Calculated properties

I in place of one Ti atom 5.1 Å below the Si/Ti-terminated TiSi(210) surface, axes b < c < a; rev-vdW-DF2; perpendicular height of iodine measured from the outermost atoms of the clean surface -5.33 Å; I offset from the lattice site 0.59 Å; nearest I–Si separation 2.44 Å; nearest I–Ti separation 2.79 Å; atoms-in-molecules (AIM) charge of iodine -0.55 e; largest host-lattice atomic displacement u_max 0.46 Å